Computed values

## clean (110) surface of tungsten, surface W atom (bonded to 10 W, and to Si of the adsorbate; level with the adsorbate-free surface's top heavy atom) beside reacted Si(nPr)(OMe)3 (split into C5H13O2Si (on W) and CH3O (on W)), surface coverage 0.67 nm⁻²
r2SCAN on r2SCAN+rVV10 geometries results
remark: other products may be lower
ground-state Bader charge of W: -0.02 e
Bader charge of W with the core hole (hole charge included): -0.68 e